Computed values

Task: estimate the r2SCAN result for $\mathrm{H_{i}}$ in orthorhombic Ag$_2$GaSr [Pnma, #62].
Answer: E$_b$ of one added H atom -0.01 eV, relaxation volume of one H interstitial 6.9 Å^3 and change in total magnetic moment of the cell on adding one H atom 0.00 Bohr magnetons

Task: estimate the r2SCAN result for $\mathrm{H_{i}}$ in trigonal Be$_4$CrMo [P$\bar{3}$m1, #164].
Answer: E$_b$ of one added H atom -0.55 eV, relaxation volume of one H interstitial 1.9 Å^3 and change in total magnetic moment of the cell on adding one H atom 0.19 Bohr magnetons

Task: estimate the r2SCAN result for H at an interstitial site (H_i) in As2NiTb2 [P6_3/mmc, #194] (remark: 4f moments left out).
Answer: E$_b$ of one added H atom 0.02 eV, relaxation volume of one H interstitial 1.8 Å^3 and change in total magnetic moment of the cell on adding one H atom 0.00 Bohr magnetons

Task: estimate the r2SCAN result for $\mathrm{H_{i}}$ in tetragonal AsPd$_3$ [I$\bar{4}$, #82].
Answer: E$_b$ of one added H atom 0.18 eV, relaxation volume of one H interstitial 3.6 Å^3 and change in total magnetic moment of the cell on adding one H atom 0.00 Bohr magnetons

Q: What does LAK give for $\mathrm{H_{i}}$ in orthorhombic Be$_3$Nb$_2$Si [Fmmm, #69]?
A: The E$_b$ of one added H atom is 0.03 eV, the relaxation volume of one H interstitial is 1.0 Å^3 and the change in total magnetic moment of the cell on adding one H atom is 0.00 Bohr magnetons.

Task: estimate the r2SCAN result for $\mathrm{H_{i}}$ in hexagonal C$_2$SiTa$_3$ [P6$_3$/mmc, #194].
Answer: E$_b$ of one added H atom -0.86 eV, relaxation volume of one H interstitial 1.5 Å^3 and change in total magnetic moment of the cell on adding one H atom 0.00 Bohr magnetons

Q: What does r2SCAN give for interstitial H in Nb3AlC2 [P63/mmc]?
A: The E$_b$ of one added H atom is -0.29 eV, the relaxation volume of one H interstitial is 0.6 Å^3 and the change in total magnetic moment of the cell on adding one H atom is 0.00 Bohr magnetons.

Task: estimate the r2SCAN result for $\mathrm{H_{i}}$ in orthorhombic GeNiSb [Pbca, #61].
Answer: E$_b$ of one added H atom -0.60 eV, relaxation volume of one H interstitial 3.5 Å^3 and change in total magnetic moment of the cell on adding one H atom 0.00 Bohr magnetons

Q: What does r2SCAN give for $\mathrm{H_{i}}$ in orthorhombic STa$_2$ [Pbcm, #57]?
A: The E$_b$ of one added H atom is 0.15 eV, the relaxation volume of one H interstitial is 1.8 Å^3 and the change in total magnetic moment of the cell on adding one H atom is 0.00 Bohr magnetons.

Q: What does r2SCAN+rVV10 give for $\mathrm{H_{i}}$ in tetragonal PbTe$_3$ [P4/mmm, #123]?
A: The E$_b$ of one added H atom is -0.58 eV, the relaxation volume of one H interstitial is 22.3 Å^3 and the change in total magnetic moment of the cell on adding one H atom is 0.00 Bohr magnetons.

Q: What does r2SCAN+rVV10 give for $\mathrm{H_{i}}$ in tetragonal LaPd$_2$Sb$_2$ [P4/nmm, #129]?
A: The E$_b$ of one added H atom is -0.38 eV, the relaxation volume of one H interstitial is 2.6 Å^3 and the change in total magnetic moment of the cell on adding one H atom is 0.00 Bohr magnetons.

Task: estimate the r2SCAN result for $\mathrm{H_{i}}$ in cubic Cu$_7$Ga [Fm$\bar{3}$m, #225].
Answer: E$_b$ of one added H atom -0.48 eV, relaxation volume of one H interstitial 3.1 Å^3 and change in total magnetic moment of the cell on adding one H atom 0.00 Bohr magnetons

Q: What does r2SCAN give for $\mathrm{H_{i}}$ in orthorhombic C$_3$MoTi$_3$ [Cmcm, #63]?
A: The E$_b$ of one added H atom is 0.55 eV, the relaxation volume of one H interstitial is 0.6 Å^3 and the change in total magnetic moment of the cell on adding one H atom is 0.00 Bohr magnetons.

Q: What does r2SCAN give for interstitial H in AlB2-type ZrB2 [P6/mmm] (remark: in a cell of 18 atoms)?
A: The E$_b$ of one added H atom is -1.54 eV and the relaxation volume of one H interstitial is 2.2 Å^3.

Q: What does r2SCAN give for $\mathrm{H_{i}}$ in orthorhombic zinc silicate (Zn$_2$SiO$_4$) [Pbca, #61] (remark: may include the filling of a band)?
A: The E$_b$ of one added H atom is -1.44 eV.

Task: estimate the r2SCAN result for interstitial H in Ca2Pd9As3 [C2/c].
Answer: E$_b$ of one added H atom 0.15 eV, relaxation volume of one H interstitial 0.6 Å^3 and change in total magnetic moment of the cell on adding one H atom 0.00 Bohr magnetons

Q: What does r2SCAN give for $\mathrm{H_{i}}$ in tetragonal Au$_4$Ti [I4/m, #87] (remark: in a cell of 20 atoms)?
A: The E$_b$ of one added H atom is -0.94 eV and the relaxation volume of one H interstitial is 3.8 Å^3.

Task: estimate the r2SCAN result for interstitial H in Hf2BBi [P63/mmc].
Answer: E$_b$ of one added H atom 0.01 eV, relaxation volume of one H interstitial 2.0 Å^3 and change in total magnetic moment of the cell on adding one H atom 0.00 Bohr magnetons

Q: What does PBEsol give for $\mathrm{H_{i}}$ in tetragonal Hf$_2$N$_3$Ti [I4/mmm, #139]?
A: The E$_b$ of one added H atom is -1.61 eV, the relaxation volume of one H interstitial is 2.9 Å^3 and the change in total magnetic moment of the cell on adding one H atom is 0.00 Bohr magnetons.

Task: estimate the r2SCAN result for interstitial H in Zr3Ta3N [Fd-3m].
Answer: E$_b$ of one added H atom 0.80 eV, relaxation volume of one H interstitial 3.2 Å^3 and change in total magnetic moment of the cell on adding one H atom 0.00 Bohr magnetons

Q: What does r2SCAN give for $\mathrm{H_{i}}$ in tetragonal Cu$_4$SrZn$_8$ [I4/mmm, #139]?
A: The E$_b$ of one added H atom is -0.17 eV, the relaxation volume of one H interstitial is 2.1 Å^3 and the change in total magnetic moment of the cell on adding one H atom is 0.00 Bohr magnetons.

Q: What does r2SCAN give for $\mathrm{H_{i}}$ in monoclinic Na$_3$Te$_4$U [P2/c, #13]?
A: The E$_b$ of one added H atom is -0.35 eV, the relaxation volume of one H interstitial is 10.1 Å^3 and the change in total magnetic moment of the cell on adding one H atom is 1 Bohr magnetons.

Q: What does r2SCAN give for $\mathrm{H_{i}}$ in rhombohedral Mg$_3$MoO$_6$ [R3, #146]?
A: The E$_b$ of one added H atom is -0.34 eV, the relaxation volume of one H interstitial is 4.0 Å^3 and the change in total magnetic moment of the cell on adding one H atom is 1 Bohr magnetons.

Task: estimate the r2SCAN result for $\mathrm{H_{i}}$ in tetragonal B$_2$Nb$_2$Ru [P4/mnc, #128].
Answer: E$_b$ of one added H atom -0.03 eV, relaxation volume of one H interstitial 1.8 Å^3 and change in total magnetic moment of the cell on adding one H atom 0.00 Bohr magnetons

Task: estimate the r2SCAN result for interstitial H in Hf4TaN4 [I4/m].
Answer: E$_b$ of one added H atom 0.39 eV, relaxation volume of one H interstitial 0.0 Å^3 and change in total magnetic moment of the cell on adding one H atom 0.00 Bohr magnetons

Q: What does r2SCAN give for $\mathrm{H_{i}}$ in tetragonal CaGePt$_3$ [P4mm, #99]?
A: The E$_b$ of one added H atom is -0.03 eV, the relaxation volume of one H interstitial is 1.6 Å^3 and the change in total magnetic moment of the cell on adding one H atom is 0.00 Bohr magnetons.

Q: What does r2SCAN+rVV10 give for $\mathrm{H_{i}}$ in monoclinic Sb$_5$Sc$_6$Te [C2/m, #12]?
A: The E$_b$ of one added H atom is -0.86 eV, the relaxation volume of one H interstitial is 4.6 Å^3 and the change in total magnetic moment of the cell on adding one H atom is 0.00 Bohr magnetons.

Task: estimate the r2SCAN result for $\mathrm{H_{i}}$ in monoclinic As$_3$Ga$_2$In [Cc, #9] (remark: may include the filling of a band).
Answer: E$_b$ of one added H atom -1.88 eV

Task: estimate the r2SCAN result for $\mathrm{H_{i}}$ in hexagonal Hf$_5$Si$_3$ [P6$_3$/mcm, #193].
Answer: E$_b$ of one added H atom 0.31 eV, relaxation volume of one H interstitial -0.1 Å^3 and change in total magnetic moment of the cell on adding one H atom 0.00 Bohr magnetons

Task: estimate the r2SCAN+rVV10 result for $\mathrm{H_{i}}$ in tetragonal Bi$_8$La$_4$Li$_3$ [P$\bar{4}$m2, #115].
Answer: E$_b$ of one added H atom -0.08 eV, relaxation volume of one H interstitial 6.2 Å^3 and change in total magnetic moment of the cell on adding one H atom 0.00 Bohr magnetons

Task: estimate the r2SCAN result for $\mathrm{H_{i}}$ in monoclinic zirconia (remark: may include the filling of a band).
Answer: E$_b$ of one added H atom -2.14 eV

Q: What does r2SCAN give for $\mathrm{H_{i}}$ in orthorhombic LaPtSr [Pmmn, #59] (remark: in a cell of 12 atoms)?
A: The E$_b$ of one added H atom is 0.57 eV and the relaxation volume of one H interstitial is -6.7 Å^3.